First-principles data

At the DFT (PBE) level, Ti<sub>4</sub>Co<sub>5</sub>Ni (space group P4/mmm) (+1.6% [100] uniaxial strain) shows a calculated band gap of 0.00 eV.